DFT results

Formula  Case  Theory  Result
cyclo[C(CH(CH3)2)CH2CH2CH(CH3)CH2CH2]_ad → cyclo[C(CH(CH3)2)CH2CH2CH(CH3)CH2CH]_ad + H_ad on the (10-15) surface of Ru  -  rev-vdW-DF2  C-H separation at the saddle point for the dissociating bond 1.43 Å; ν_imag of the transition state (magnitude, slab frozen) 609 cm-1; net Bader charge on the adsorbate in the activated complex -0.12 e; ZPE correction to the forward barrier -0.09 eV
cyclo[C(CH2CH3)(O)CHCHCHCH](ads) + O(ads) → cyclo[C(CH2CH3)(O)CHCCHCH](ads) + OH(ads) on Ir(211)  -  rev-vdW-DF2  C-H separation at the saddle point for the dissociating bond 1.79 Å; H–O distance in the transition state, forming bond 1.06 Å; ν_imag of the transition state (magnitude, slab frozen) 153 cm-1; net Bader charge on the adsorbate in the activated complex -1.19 e; ZPE correction to the forward barrier -0.14 eV
the reaction CH2CHCH2* → CH2CHCH* + H* on Rh(111)  -  rev-vdW-DF2  C-H separation at the saddle point for the dissociating bond 1.60 Å; ν_imag of the transition state (magnitude, slab frozen) 774 cm-1; net Bader charge on the adsorbate in the activated complex -0.22 e; ZPE correction to the forward barrier -0.16 eV
reaction chd* → cyclo[CH2CHCHCHCHCH]* + H* on Mo(110) precovered with 10.7 H per nm²  1.12 nm² cell, chd: 1,3-cyclohexadiene  rev-vdW-DF2  C-H separation at the saddle point for the dissociating bond 1.49 Å; ν_imag of the transition state (magnitude, slab frozen) 839 cm-1; net Bader charge on the adsorbate in the activated complex -1.02 e; ZPE correction to the forward barrier -0.13 eV